Calculated properties

r2SCAN+rVV10 predicts that a surface Rh atom (bonded to 9 Rh, and to N of the adsorbate; 0.1 Å above the adsorbate-free surface's top heavy atom; one of 2 alike) beside intact adsorbed NH2 on adsorbate-free Rh(111) (surface coverage 1.01 nm⁻²) has a minimum bond distance r_min(Rh–Rh) of 2.66 Å, a largest bonded Rh–Rh distance of 2.74 Å and a r(Rh_surf–N_ads) of 2.05 Å.